Calculated properties

TmNi2B2C in No. 139
functional: DFT (r2SCAN)
interband ε2 (0.5 eV): 12
interband ε2 (0.75 eV): 16
interband ε2 (1 eV): 23
interband ε2 (1.25 eV): 20
interband ε2 (1.5 eV): 19
interband ε2 (2 eV): 18